{"formula": "methylated a-SiO2 (SiOCH model, 2.8 Si-CH3/nm², 1.4 OH/nm²) after the reaction O-H* + MoF6 → O-MoF5* + HF", "case": "H2 adsorbed, 1.45 nm² cell", "xc": "HSE06-D3(BJ)//r2SCAN+rVV10", "remark": "not checked against measurements; one patch of a glass that a learned potential made; the slab may have a lower form", "E_ads of the molecule (negative = bound) [eV]": -0.12}
{"formula": "a-Si3N4 surface bearing 4.3 NH2 groups and 4.3 NH groups per nm²", "case": "(ethylcyclopentadienyl)(pyrrolyl)ruthenium adsorbed, 1.16 nm² cell", "xc": "HSE06-D3(BJ)//r2SCAN+rVV10", "remark": "not checked against measurements; one patch of a glass that a learned potential made; the slab has a lower form", "E_ads of the molecule (negative = bound) [eV]": -1.05}
{"formula": "bare Ru(0001) surface", "case": "(tert-butyl)(dimethylamino)dimethylsilane adsorbed, 1.01 nm² cell", "xc": "RPBE//r2SCAN+rVV10", "remark": "not checked against measurements", "E_ads of the molecule (negative = bound) [eV]": 0.96}
{"formula": "bare Co(0001) surface", "case": "Mo(C6H6)2 adsorbed, 0.84 nm² cell", "xc": "optB88-vdW//r2SCAN+rVV10", "remark": "not checked against measurements; a structure isn't fully relaxed; crowded by its periodic images; the adsorbed molecule has a nearly broken bond", "E_ads of the molecule (negative = bound) [eV]": -2.08}